Calculated properties

Crystal & Space group & Case & Method & Remark & Result \\
\hline
indium phosphide & F-43m, cubic & S on P's site at the P core of the 30° Shockley partial, Burgers vector 1/6⟨112⟩, line along ⟨110⟩, glide plane (111), core structure: glide set, with its core atoms paired along the line, one defect per 16.7 Å of line & HSE06 on r²SCAN geometries & not checked against measurements & most stable charge state (at the core, Fermi level at mid-gap) 1 e; most stable charge state (in the bulk, Fermi level at mid-gap) 1 e \\
Ge & Fd-3m & N on Ge's site at the perfect screw dislocation, Burgers vector 1/2⟨110⟩, line along ⟨110⟩, core structure: glide set, reconstructed with a double period, one defect per 16.1 Å of line & HSE06 on r²SCAN geometries & not checked against measurements; an electronic state is unsure & most stable charge state (at the core, Fermi level 48% of the way up the gap) -1 e; most stable charge state (in the bulk, Fermi level 48% of the way up the gap) -1 e; transition level above the bulk valence band (+1/0, in the bulk) 0.34 eV; transition level above the bulk valence band (0/-1, in the bulk) 0.36 eV \\
silicon carbide & F-43m, cubic & Sn on Si's site at the Si core of the 90° Shockley partial, Burgers vector 1/6⟨112⟩, line along ⟨110⟩, glide plane (111), core structure: glide set, with the double-period reconstruction, one defect per 12.3 Å of line & HSE06 on r²SCAN geometries & not checked against measurements & most stable charge state (at the core, Fermi level at mid-gap) 0.00 e; most stable charge state (in the bulk, Fermi level at mid-gap) 0.00 e \\
silicon & Fd-3m, cubic & interstitial Ar at the Frank partial of interstitial type, Burgers vector 1/3⟨111⟩, line along ⟨110⟩, fault plane (111), core structure: 5/7 ring, with every atom fourfold, one defect per 15.4 Å of line & HSE06 on r²SCAN geometries & not checked against measurements & most stable charge state (at the core, Fermi level at mid-gap) 0.00 e; most stable charge state (in the bulk, Fermi level at mid-gap) 0.00 e; transition level above the bulk valence band (0/-1, at the core) 0.71 eV; transition level above the bulk valence band (+2/+1, in the bulk) 0.14 eV; transition level above the bulk valence band (+1/0, in the bulk) 0.29 eV \\
GaN & P63mc & interstitial N at the threading edge (a-type) dislocation, Burgers vector 1/3⟨11-20⟩, line along [0001], glide plane (1-100), core structure: 8 ring, one defect per 10.4 Å of line & HSE06 on r²SCAN geometries & not checked against measurements & most stable charge state (at the core, Fermi level at mid-gap) 0.00 e; transition level above the bulk valence band (+3/+2, at the core) 0.80 eV; transition level above the bulk valence band (+2/+1, at the core) 0.95 eV; transition level above the bulk valence band (+1/0, at the core) 1.60 eV; transition level above the bulk valence band (0/-1, at the core) 1.98 eV; transition level above the bulk valence band (-1/-2, at the core) 2.70 eV \\
Be dissolved interstitially in amorphous silicon nitride SiN:H with 20% H & - & Fermi level in the centre of the gap & HSE06 on r²SCAN geometries & not checked against measurements; the glass is a bond-switching model; no lower charge was tried; the guest binds to a flaw of the glass in some cells & most stable charge state 0.00 e \\
carbon & Fd-3m, cubic & Co on C's site at the 30° Shockley partial, Burgers vector 1/6⟨112⟩, line along ⟨110⟩, glide plane (111), core structure: glide set, with its core atoms paired along the line, one defect per 10.1 Å of line & HSE06 on r²SCAN geometries & not checked against measurements & most stable charge state (at the core, Fermi level at mid-gap) -1 e; most stable charge state (in the bulk, Fermi level at mid-gap) 0.00 e; transition level above the bulk valence band (+1/0, at the core) 0.84 eV; transition level above the bulk valence band (0/-1, at the core) 2.50 eV; transition level above the bulk valence band (-1/-2, at the core) 4.81 eV; transition level above the bulk valence band (+1/0, in the bulk) 1.86 eV \\
single interstitial Ru atom in a-CaMgSi2O6 & - & Fermi level in the centre of the gap & r²SCAN+rVV10 on r²SCAN geometries & not checked against measurements; a learned potential made the glass & most stable charge state 2 e \\
GaAs & F-43m & Cr on Ga's site at the As core of the perfect 60° dislocation, Burgers vector 1/2⟨110⟩, line along ⟨110⟩, glide plane (111), core structure: glide set, with a 5/7 ring and a single period, one defect per 16.0 Å of line & HSE06 on r²SCAN geometries & not checked against measurements & most stable charge state (at the core, Fermi level at mid-gap) 0.00 e; most stable charge state (in the bulk, Fermi level at mid-gap) -1 e; transition level above the bulk valence band (0/-1, at the core) 0.80 eV; transition level above the bulk valence band (+1/0, in the bulk) 0.09 eV; transition level above the bulk valence band (0/-1, in the bulk) 0.62 eV \\
single interstitial Ca atom in a-HfO2 & - & Fermi level in the centre of the gap & r²SCAN+rVV10 on r²SCAN geometries & not checked against measurements; a learned potential made the glass & most stable charge state 2 e \\
single interstitial Li atom in a-GeSe & - & Fermi level in the centre of the gap & DD-PBE0 on r²SCAN geometries & not checked against measurements; a learned potential made the glass & most stable charge state 1 e \\
single interstitial Zn atom in a-WO3 & - & Fermi level in the centre of the gap & DFT-r2SCAN & not checked against measurements; a learned potential made the glass & most stable charge state 2 e \\